First-principles data

Within HSE06 hybrid DFT, 36H-silicon carbide (+1% biaxial strain in the (0001) plane) is found to have a theoretical electronic band gap of 2.67 eV. Experimentally, unstrained SiC (4H) has a band gap of 3.2 eV (approximate value).

Within r2SCAN meta-GGA, ZnCoLa (P$\bar{6}$2m, hexagonal) is found to have a mean atomic volume of 19.0 Å³ per atom.

ZnCd$_{3}$Te$_{2}$Se$_{2}$ (Pm, monoclinic) (P1 order with 58% unlike pairs) was studied in PET-OMAD-S (machine-learned potential), where its enthalpy of formation equals -0.47 eV atom⁻¹.

PdCo$_{2}$Si$_{2}$ (P4/mbm, tetragonal) was studied in DFT (PBEsol), where its frequency of the lowest Γ-point optical mode (negative values denote imaginary frequencies) equals 25.63 cm⁻¹.

H$_{4}$CdO$_{2}$F$_{2}$ (C2/m, monoclinic) (on the lattice of H4NiO2F2) was studied in rev-vdW-DF2, where its theoretical electronic band gap equals 3.83 eV.

Within DFT (PBEsol), NiCo$_{4}$Fe$_{4}$Mn (P4mm, tetragonal) (+3% uniaxial strain along [110]) is found to have a mean lateral strain ε$_{lat}$ of -1.060 %.

Ni$_{3}$Sb$_{4}$ (C2/m, monoclinic) (at 5 GPa) was studied in MVS, where its electronic density of states near the Fermi level (within about 0.2 eV) equals 0.463 states/eV per atom.

Within HSEsol, Cr$_{2}$ScGe$_{2}$ (I4/mmm, tetragonal) (-1.5% biaxial strain in the (001) plane) is found to have a mean atomic volume of 16.4 Å³ per atom.

Bi$_{4}$STe$_{5}$ (Cm, monoclinic) (+1.5% shear strain between [010] and [001]) was studied in HSEsol, where its theoretical electronic band gap equals 0.81 eV.

Within DFT (PBEsol), Al$_{5}$NiCo$_{2}$Ir$_{2}$ (C2/m, monoclinic) is found to have an enthalpy of formation of -0.72 eV atom⁻¹.

NiLaCd$_{2}$ (Cmcm, orthorhombic) was studied in r2SCAN meta-GGA, where its mean atomic volume equals 21.6 Å³ per atom.

Pt$_{4}$Co (I4/mmm, tetragonal) (spins alternating (101) planes) was studied in r2SCAN meta-GGA, where its magnetic moment per atom equals 0.00 μB per atom.